[DFT-PBE] PbCaRu2O6 (I-42m): net magnetic moment μ = 0.34 Bohr magnetons per atom
[PBE+D3(BJ)] VBrCl (Cm): net magnetic moment μ = 0.00 Bohr magnetons per atom
[DFT-PBEsol] CrRb₃Br₆ (I4/mmm, tetragonal): net magnetic moment μ = 0.30 Bohr magnetons per atom
[RPBE] Rb3CrF6 (I4/mmm): net magnetic moment μ = 0.30 Bohr magnetons per atom
[rVV10] CrBr₂ (P4₂/mnm, tetragonal), pressure: 3 GPa: net magnetic moment μ = 1.33 Bohr magnetons per atom
[hybrid DFT (HSE06)] NiWO4 (P2/c), -3.6% uniaxial strain along [001]: net magnetic moment μ = 0.33 Bohr magnetons per atom
[PBE+U] Ni₂K₂CsO₄ (Cmcm, orthorhombic): net magnetic moment μ = 0.11 Bohr magnetons per atom
[DFT-PBE] CoFe (P21/m): net magnetic moment μ = 2.14 Bohr magnetons per atom; vs experiment: CoFe (Pm-3m): saturation moment per atom = 2.4 μB (nearly complete atomic order)
[DFT-PBE] Cu2FeSnS4 (I-42m), +4.5% uniaxial strain along [110], other dimensions held: net magnetic moment μ = 0.49 Bohr magnetons per atom
[DFT-PBE] FeCuP (P6̄2m, hexagonal), pressure: 4 GPa: net magnetic moment μ = 0.61 Bohr magnetons per atom
[DFT (r2SCAN)] spinel Fe₂GeO₄, keeping the Co₂GeO₄ lattice: net magnetic moment μ = 1.14 Bohr magnetons per atom
[revTPSS] MoFeCa₂Sb₄ (P4̄m2, tetragonal), pressure: 6 GPa: net magnetic moment μ = 0.32 Bohr magnetons per atom